Calculated properties

- Mg2Pb5S5Se2 (space group Cm): r2SCAN meta-GGA effective mass of electrons 0.27 mₑ
- Mg2PdO4 (space group Cmmm): DFT (PBEsol) (remark: doubtful) effective mass of electrons 0.93 mₑ
- Ca2B2SiO7 (space group P-421m), [100] axis strained uniaxially by +2%: DFT (PBEsol) effective mass of electrons 0.55 mₑ
- Ba2AgLiTe2F2 (space group P-4m2): HSE06 hybrid DFT effective mass of electrons 0.30 mₑ
- Ba3ZrTi2O9 (space group Cmmm), under 6 GPa pressure: DFT (PBEsol) effective mass of electrons 0.58 mₑ
- PbCd2SSe2 (space group Imm2): r2SCAN meta-GGA effective mass of electrons 0.30 mₑ
- C5H6N4O (space group P21): DFT-LDA effective mass of electrons 4.89 mₑ
- Cd2Zn2TeS3 (space group Cm): HSE06 hybrid DFT effective mass of electrons 0.16 mₑ
- Bi2WO6 (space group Aea2), biaxial ε∥ = +2%, (100) plane: HSE06 hybrid DFT effective mass of electrons 1.01 mₑ
- Bi3ScS3Te3 (space group Pm): rev-vdW-DF2 (remark: doubtful) effective mass of electrons 0.33 mₑ
- RbTlSc2Se4 (space group P-6m2): HSEsol effective mass of electrons 0.69 mₑ
- Ca2AlNbO6 (space group Fm-3m): DFT (PBEsol) effective mass of electrons 0.79 mₑ
- Ge4SnO5 (space group I4): DFT (PBEsol) effective mass of electrons 0.83 mₑ
- Mg3WN4 (space group C2/m), +1% biaxial strain in the (001) plane, other dimensions held: r2SCAN meta-GGA effective mass of electrons 1.33 mₑ
- LaBiO3 (space group C2/m): N12 effective mass of electrons 1.36 mₑ
- Sr2ScIn3O8 (space group R-3m), same cell size and shape as Sr2In3GaO8: HSE06 hybrid DFT effective mass of electrons 0.34 mₑ